First-principles data

When Na at an interstitial site (Na_i) in CaLu2O4 (space group Pnma) is calculated with the study of a defect (r2SCAN, against HSE06's band edges), the ΔE_f of the defect at midgap under optimal growth conditions for its formation is 2.16 eV and the E_f(Na_i) at E_F = E_VBM + E_g/2 with μ_Na at its elemental value is 2.16 eV. We ran the study of a defect (r2SCAN, against HSE06's band edges) on interstitial H in Sn3GeO8 (space group Immm) and found that its ΔE_f of the defect at midgap under optimal growth conditions for its formation is -0.41 eV.